DFT results

r2SCAN+rVV10 gives BeCuAgGeSe4 (space group I-4, tetragonal) a V/N of 21.4 Å³/atom.
DFT-HSE06 gives Ta2WB4 (space group Immm) a V/N of 10.1 Å³/atom.
PET-OMat-S (machine-learned potential) predicts that intermetallic Nb2Au (space group I4/mcm, tetragonal) has a V/N of 18.6 Å³/atom.
PET-MAD-S 1.6 (machine-learned potential) gives GePb5C2 (space group Pmm2, orthorhombic) a V/N of 26.5 Å³/atom.